First-principles data

r2SCAN on HSE06 geometries gives a defect pair of a substitutional boron impurity and carbon in an interstitial position in c-Si (charge 0, spin 1/2, about C2v symmetry, nucleus: Si with 4 Si at 2.34 to 2.36 Å, 3.37 Å from the atom with the most spin, mean of 4 alike) a net spin within the atom's Voronoi cell of 0.027 electrons.

RPBE//rev-vdW-DF2 gives the dissociation of adsorbed CH3NH into adsorbed CH3N and H on Ni(111) (remark: not checked against measurements) a reaction energy with each species adsorbed separately of -0.46 eV.

RPBE gives O trapped at a vacancy in Co (P63/mmc) (ferromagnetic, O next to 5 Co) a lowest of the three local vibrational mode energies of O (host atoms fixed) of 30 meV, an intermediate ħω of the three localized O modes in a rigid host lattice of 57 meV and an energy of the highest of the three local vibrational modes of O in a frozen host lattice of 58 meV.

r2SCAN-D4/SMD//B3LYP-D4 with no outer waters gives the aqueous conversion of [TiCl2(H2O)4]⁺ (octahedral, doublet) to [TiCl2(H2O)5]⁺ (pentagonal bipyramidal, doublet) (balanced with H2O(l)) (remark: not checked against measurements) a standard free energy change ΔG° at 25 °C of 31.5 kJ mol⁻¹.